compound & case & theory & minimum Pd–S interatomic distance in charge state -1 [Å] & palladium displacement from the lattice site in the -1 charge state [Å] \\
\hline
hawleyite (cadmium sulfide) & Pd incorporated on the Cd sublattice & DD-RSH-CAM & 2.47 & 0.02 \\